The XPS Hf 4f signal of HfO2 (hafnium(IV) oxide) (Pca21, No. 29) (reference: hafnium, in space group 194) was studied in DFT-r2SCAN, where its electron binding energy with the valence band edge E_v taken as zero equals 14.37 eV, its chemical shift of the core level equals 0.17 eV, its initial-state contribution to the core-level shift equals -1.75 eV and its relaxation contribution to the binding energy shift equals 1.92 eV.

The XPS As 3d5/2 signal of cubic boron monoarsenide was studied in DFT-HSE06, where its electron binding energy with the valence band edge E_v taken as zero equals 41.18 eV.

Within DFT-HSE06, the Te 3d5/2 core level of ZnInAsTe (R3m) is found to have an electron binding energy with the valence band edge E_v taken as zero of 569.26 eV.

Within DFT-r2SCAN, the XPS In 3d signal of orthorhombic lanthanum indium oxide (Pnma, No. 62) (reference: indium, in space group 139) is found to have an electron binding energy with the valence band edge E_v taken as zero of 442.27 eV, a chemical shift of the core level of -1.63 eV, an initial-state contribution to the core-level shift of -3.23 eV and a relaxation contribution to the binding energy shift of 1.61 eV.

Within DFT-r2SCAN, the XPS Cu 2p signal of FeCu4Ge2S7 (C2, No. 5) (reference: copper, in space group 225) is found to have an electron binding energy with the valence band edge E_v taken as zero of 932.29 eV, a chemical shift of the core level of -0.41 eV, an initial-state contribution to the core-level shift of -1.15 eV and a relaxation contribution to the binding energy shift of 0.74 eV.

Within DFT-r2SCAN, the Zn 2p core level of beta-ZnP2 (P21/c) (reference: zinc, in space group 194) is found to have an electron binding energy with the valence band edge E_v taken as zero of 1021.74 eV, a chemical shift of the core level of -0.06 eV, an initial-state contribution to the core-level shift of -0.60 eV and a relaxation contribution to the binding energy shift of 0.54 eV.

The XPS Sc 2p signal of Sc3BiS6 (P21/m, No. 11) (reference: scandium, in space group 194) was studied in DFT-r2SCAN, where its electron binding energy with the valence band edge E_v taken as zero equals 399.45 eV, its chemical shift of the core level equals 1.15 eV, its initial-state contribution to the core-level shift equals -0.04 eV and its relaxation contribution to the binding energy shift equals 1.19 eV.

The XPS Si 2p3/2 signal of AlSiTe (R-3m, No. 166) was studied in DFT-HSE06, where its electron binding energy with the valence band edge E_v taken as zero equals 99.05 eV.

Within DFT-r2SCAN, the XPS As 3d signal of YCeAsO2 (I4mm, No. 107) (reference: arsenic, in space group 166) is found to have an electron binding energy with the valence band edge E_v taken as zero of 39.13 eV, a chemical shift of the core level of -2.57 eV, an initial-state contribution to the core-level shift of -2.34 eV and a relaxation contribution to the binding energy shift of -0.23 eV.

The Ge 3d5/2 core level of Ge2SeS (P21/m) was studied in DFT-HSE06, where its electron binding energy with the valence band edge E_v taken as zero equals 29.32 eV.

Within DFT-HSE06, the XPS Ba 3d5/2 signal of NZP-type BaZr4P6O24 is found to have an electron binding energy with the valence band edge E_v taken as zero of 773.59 eV.

The XPS Sr 3d signal of Sr3SiO (Pnma, No. 62) (reference: strontium, in space group 225) was studied in DFT-r2SCAN, where its electron binding energy with the valence band edge E_v taken as zero equals 133.38 eV, its chemical shift of the core level equals -0.82 eV, its initial-state contribution to the core-level shift equals -1.34 eV and its relaxation contribution to the binding energy shift equals 0.52 eV.

The XPS O 1s signal of Sr2Ge3O8 (C2/m, No. 12) (reference: IrO2, in space group 136) was studied in DFT-r2SCAN, where its electron binding energy with the valence band edge E_v taken as zero equals 528.38 eV, its chemical shift of the core level equals -1.62 eV, its initial-state contribution to the core-level shift equals -3.51 eV and its relaxation contribution to the binding energy shift equals 1.89 eV.

Within DFT-HSE06, the Zn 2p3/2 core level of MgZnSe2 (I-42d) is found to have an electron binding energy with the valence band edge E_v taken as zero of 1017.91 eV.

The Ba 3d core level of BaCuP2O7 (P-1) (reference: barium, in space group 229) was studied in DFT-r2SCAN, where its electron binding energy with the valence band edge E_v taken as zero equals 778.57 eV, its chemical shift of the core level equals -1.93 eV, its initial-state contribution to the core-level shift equals -4.32 eV and its relaxation contribution to the binding energy shift equals 2.39 eV.

The XPS S 2p3/2 signal of ordered Sb2Se1.5S1.5 (P21/m, No. 11) was studied in DFT-HSE06, where its electron binding energy with the valence band edge E_v taken as zero equals 160.40 eV.